First-principles data

Compound, Space group, Functional, Result
yttrium plutonium fluoride YPu2F8, C2/m, r2SCAN+U, net magnetization 0.69 T; spin polarization P at the Fermi energy 100 %
titanium copper phosphide Ti27CuP16, Cm, r²SCAN, net magnetization 0.023 T; spin polarization P at the Fermi energy 2 %
Nb-W-Mo-Cr compound NbWMoCr, F-43m, r²SCAN, net magnetization 0.014 T; spin polarization P at the Fermi energy 2 %
sodium manganese chromium sulfide Na2Mn2CrS6, C2/m, r²SCAN, net magnetization 0.55 T; spin polarization P at the Fermi energy 100 %
cesium neptunium fluoride CsNp2F8, C2/m, r2SCAN+U, net magnetization 0.45 T; spin polarization P at the Fermi energy 100 %
potassium zinc plutonium oxide K2ZnPu3O12, P-1, r2SCAN+U, net magnetization 0.076 T
rubidium mercury plutonium sulfide RbHgPuS3, Cmcm, r2SCAN+rVV10, net magnetization 0.36 T
CuMg30NiO32, P4/mmm, r2SCAN+U, net magnetization 0.020 T
rubidium nickel neptunium sulfide Rb2Ni3NpS6, Fmmm, r²SCAN, net magnetization 0.12 T
RbPu2F8, C2/m, r2SCAN+U, net magnetization 0.61 T; spin polarization P at the Fermi energy 100 %
Hf-Cr-In compound Hf4Cr2In5, P2/m, r²SCAN, net magnetization 0.25 T; spin polarization P at the Fermi energy -8 %
YVMnSi2, I-4m2, r²SCAN, net magnetization 0.11 T; spin polarization P at the Fermi energy -38 %